compound & system & functional & remark & result \\
\hline
the reaction Rh(cod)(Cp)* + O* → Rh(cyclo[CH2CH2CHCHCH2CHCHCH])(Cp)* + OH* on Rh(111) precovered with 7.6 O per nm² & 1.57 nm² cell, cod: 1,5-cyclooctadiene & harmonic transition-state theory on rev-vdW-DF2 & this method missed its lab check on clean surfaces' barriers; the layer rearranges into a higher form than its reference, and a lower one may exist; the layer has a lower arrangement that the search missed; the search may have missed a lower arrangement of the layer; may be too fast, as any rise to the separated fragments isn't counted & log10 of the forward reaction rate per site in s⁻¹ at unit coverages and 200 °C 5.0; log10 of the forward reaction rate per site in s⁻¹ at unit coverages and 300 °C 6.5; log10 of the forward reaction rate per site in s⁻¹ at unit coverages and 400 °C 7.6 \\
*CH$_3$CH$_2$CH$_2$CH$_3$ → *CH$_3$CH$_2$CH$_2$CH$_2$ + *H over Ir(100) & - & harmonic transition-state theory on r2SCAN+rVV10//rev-vdW-DF2 & the same calculation in rev-vdW-DF2 missed its lab check on barriers & log₁₀ of the forward rate constant k$_f$ (s⁻¹) at 200 °C 9.7; log₁₀ of the forward rate constant k$_f$ (s⁻¹) at 300 °C 10.2; log₁₀ of the forward rate constant k$_f$ (s⁻¹) at 400 °C 10.5; log10 of the reverse rate constant in s⁻¹ at 300 °C, per site at unit coverages 5.5; log10 of the reactive sticking probability at 300 °C -0.1 \\
N$_2$H$_4$* → NH$_2$NH* + H* on Ru(0001) precovered with 1.3 dmpd nm⁻² & 1.59 nm² cell, dmpd: 2,4-dimethylpentadienyl & harmonic transition-state theory on r2SCAN+rVV10//rev-vdW-DF2 & the same calculation in rev-vdW-DF2 missed its lab check on clean surfaces' barriers & log₁₀ of the forward rate constant k$_f$ (s⁻¹) at 200 °C 6.6; log₁₀ of the forward rate constant k$_f$ (s⁻¹) at 300 °C 7.8; log₁₀ of the forward rate constant k$_f$ (s⁻¹) at 400 °C 8.6; log10 of the reverse rate constant in s⁻¹ at 300 °C, per site at unit coverages 0.0 \\